{"formula": "tetragonal AgAu4CuPd2", "sg": "P4/mmm, #123", "xc": "r2SCAN", "unscreened Drude ħω_p [eV]": 7.08, "minimum unscreened plasma energy over polarizations [eV]": 6.66, "quasi-static Q_LSPR (−ε_1/ε_2) at 633 nm": 0.51, "solar absorptance α_s (opaque) [%]": 32, "VLT (10 nm film) [%]": 33, "spectral extent of optical hyperbolicity [eV]": 0.00}
{"formula": "La2Ag2Ga", "sg": "C2/m", "xc": "r2SCAN", "unscreened Drude ħω_p [eV]": 2.39, "minimum unscreened plasma energy over polarizations [eV]": 2.00, "lowest plasmon frequency [eV]": 11.44, "quasi-static Q_LSPR (−ε_1/ε_2) at 633 nm": 0.46, "solar absorptance α_s (opaque) [%]": 40, "VLT (10 nm film) [%]": 33}
{"formula": "tetragonal GeSiTi2Zr2", "sg": "P4mm, #99", "xc": "r2SCAN", "unscreened Drude ħω_p [eV]": 3.40, "minimum unscreened plasma energy over polarizations [eV]": 2.33, "lowest plasmon frequency [eV]": 17.18, "solar absorptance α_s (opaque) [%]": 47, "VLT (10 nm film) [%]": 24, "spectral extent of optical hyperbolicity [eV]": 0.00}
{"formula": "rhombohedral BaLi2Si2Zn2", "sg": "R-3m, #166", "xc": "r2SCAN", "unscreened Drude ħω_p [eV]": 2.89, "minimum unscreened plasma energy over polarizations [eV]": 2.06, "lowest plasmon frequency [eV]": 11.75, "solar absorptance α_s (opaque) [%]": 61, "VLT (10 nm film) [%]": 43, "spectral extent of optical hyperbolicity [eV]": 0.00}
{"formula": "orthorhombic Mo2RuV3", "sg": "Cmmm, #65", "xc": "r2SCAN", "unscreened Drude ħω_p [eV]": 5.75, "minimum unscreened plasma energy over polarizations [eV]": 5.70, "lowest plasmon frequency [eV]": 11.02, "solar absorptance α_s (opaque) [%]": 35, "VLT (10 nm film) [%]": 13, "spectral extent of optical hyperbolicity [eV]": 0.00}
{"formula": "AuSn2", "sg": "Pbca", "xc": "r2SCAN", "unscreened Drude ħω_p [eV]": 3.46, "minimum unscreened plasma energy over polarizations [eV]": 2.89, "lowest plasmon frequency [eV]": 12.76, "quasi-static Q_LSPR (−ε_1/ε_2) at 633 nm": 0.36, "solar absorptance α_s (opaque) [%]": 30, "VLT (10 nm film) [%]": 12}
{"formula": "orthorhombic Al2Ga2Zn", "sg": "Ibam, #72", "xc": "r2SCAN", "unscreened Drude ħω_p [eV]": 6.74, "minimum unscreened plasma energy over polarizations [eV]": 6.14, "lowest plasmon frequency [eV]": 14.03, "quasi-static Q_LSPR (−ε_1/ε_2) at 633 nm": 0.86, "solar absorptance α_s (opaque) [%]": 19, "VLT (10 nm film) [%]": 9}
{"formula": "tetragonal AgRuSn4", "sg": "I4/mcm, #140", "xc": "r2SCAN", "unscreened Drude ħω_p [eV]": 3.60, "minimum unscreened plasma energy over polarizations [eV]": 3.46, "lowest plasmon frequency [eV]": 13.89, "solar absorptance α_s (opaque) [%]": 45, "VLT (10 nm film) [%]": 15, "spectral extent of optical hyperbolicity [eV]": 0.00}